DFT results

At the ωB97M-V//ωB97X-D3(BJ) level, loss of I⁻ from gaseous SiFI⁻ to give SiF (remark: not checked against measurements) shows a dissociation energy at 0 K of 1.23 eV.

At the ωB97M-V//ωB97X-D3(BJ) level, the gas-phase dissociation MoCl(OH)⁺ → MoCl + OH⁺ (remark: not checked against measurements) shows a dissociation energy at 0 K of 9.11 eV.

At the ωB97M-V//ωB97X-D3(BJ) level, the gas-phase dissociation RhCp(C2H4)(CO)⁻ → RhCp(CO)⁻ + C2H4 (remark: not checked against measurements) shows a dissociation energy at 0 K of 0.58 eV.

According to ωB97M-V//ωB97X-D3(BJ), the gas-phase dissociation Ru(Me-amd)2(CO)2⁻ → Ru(Me-amd)2(CO)⁻ (rearranged) + CO (Me-amd: N,N'-dimethylacetamidinato) (remark: not checked against measurements) has a dissociation energy at 0 K of 1.03 eV.